DFT results

We ran r2SCAN meta-GGA on cubic K2TlRhF6 (space group Fm-3m, cubic) and found that its energy separation between the two highest valence bands is 0.00 eV. When monoclinic ZnScF5 (space group C2/c, monoclinic) is calculated with r2SCAN meta-GGA, the energy separation between the two highest valence bands is 0.24 eV. We ran r2SCAN meta-GGA on trigonal PrYCu2O4 (space group P-3m1, trigonal) and found that its energy separation between the two highest valence bands is 0.00 eV. When monoclinic Y4N2Te3 (space group P2_1/c, monoclinic) is calculated with r2SCAN+rVV10, the energy separation between the two highest valence bands is 0.15 eV. We ran r2SCAN+rVV10 on monoclinic LiTl2TaS4 (space group C2, monoclinic) and found that its energy separation between the two highest valence bands is 0.63 eV. We ran r2SCAN+rVV10 on cubic Na6CaI8 (space group Fm-3m, cubic) and found that its energy separation between the two highest valence bands is 0.00 eV. When monoclinic C12H12Cl2N2Pt (space group C2/c, monoclinic) is calculated with r2SCAN+rVV10, the energy separation between the two highest valence bands is 0.00 eV. When CaLa4Si3O13 (space group P63) is calculated with r2SCAN meta-GGA, the energy separation between the two highest valence bands is 0.14 eV. We ran r2SCAN+rVV10 on trigonal Ba2Bi2Se5 (space group P-3m1, trigonal) and found that its energy separation between the two highest valence bands is 0.93 eV. When hexagonal W3MoTe2Se6 (space group P-6m2, hexagonal) is calculated with r2SCAN+rVV10, the energy separation between the two highest valence bands is 1.11 eV. We ran r2SCAN meta-GGA on tetragonal MgHfN2 (space group I4_1/amd, tetragonal) and found that its energy separation between the two highest valence bands is 0.00 eV. When orthorhombic CdIn2Cl4 (space group Pbam, orthorhombic) is calculated with r2SCAN+rVV10, the energy separation between the two highest valence bands is 0.50 eV. We ran r2SCAN+rVV10 on cubic CsLi3Ca4Br12 (space group Im-3, cubic) and found that its energy separation between the two highest valence bands is 0.00 eV. We ran r2SCAN meta-GGA on Sr3ZnPtO6 (space group R-3c) and found that its energy separation between the two highest valence bands is 0.09 eV. We ran r2SCAN meta-GGA on monoclinic Ca2PbHfO6 (space group P2_1/c, monoclinic) and found that its energy separation between the two highest valence bands is 0.00 eV. We ran r2SCAN+rVV10 on K6SrI8 (space group Fm-3m) and found that its energy separation between the two highest valence bands is 0.00 eV. We ran r2SCAN meta-GGA on monoclinic NaCaTiTaO6 (space group Pc, monoclinic) and found that its energy separation between the two highest valence bands is 0.00 eV. When monoclinic RbNaV2O6 (space group C2/c, monoclinic) is calculated with r2SCAN meta-GGA, the energy separation between the two highest valence bands is 0.00 eV. We ran r2SCAN+rVV10 on K3As2Br6Cl3 (space group P-3m1) and found that its energy separation between the two highest valence bands is 0.72 eV. When orthorhombic Na3Ca2BiO6 (space group Fddd, orthorhombic) is calculated with r2SCAN meta-GGA, the energy separation between the two highest valence bands is 0.00 eV. We ran r2SCAN+rVV10 on orthorhombic Cs3Li2I5 (space group Imm2, orthorhombic) and found that its energy separation between the two highest valence bands is 0.23 eV. When C8H10CdCl2N4 (space group Pc) is calculated with r2SCAN+rVV10, the energy separation between the two highest valence bands is 0.00 eV. We ran r2SCAN meta-GGA on monoclinic aluminium sulfide (space group Cc, monoclinic) and found that its energy separation between the two highest valence bands is 0.20 eV. When ZnB3O4(OH)3 (space group P21/c) is calculated with r2SCAN meta-GGA, the energy separation between the two highest valence bands is 0.00 eV.